Calculated properties

RPA@r²SCAN run on orthorhombic intermetallic Ni2CuSn (Pmmn) finished: formation energy = -0.19 eV/atom
r2SCAN run on tetragonal ordered In0.6Ga0.4P0.8As0.2 (I-4m2) finished: formation energy = -0.40 eV/atom
HSE06 run on monoclinic B4SbAsP2 (Pm), +3% shear strain between [010] and [001] finished: mean electron effective mass = 0.30 m_e
HSE06 run on monoclinic barium bismuthate (C2/m), at 12 GPa finished: longest distance from Bi to its first shell of neighbours = 2.242 Å, change in volume = -7.966 %
HISS run on monoclinic W2Mo2NbCrC6 (Cm) finished: density of states within about 0.4 eV of the Fermi level = 0.221 states/eV per atom
PBEsol run on cubic intermetallic LiCu3 (Pm-3m) finished: formation energy = -0.01 eV/atom
MS2 run on tetragonal Tl2NbBr4I2 (I4/mmm) (remark: doubtful: it includes the strain energy of another functional's geometry) finished: formation energy = -0.80 eV/atom
SevenNet-l3i5 (machine-learned potential) run on tetragonal Pb2PtO2F2 (I4/mmm) finished: lowest optical phonon at the zone centre (negative if imaginary) = -191.0 cm⁻¹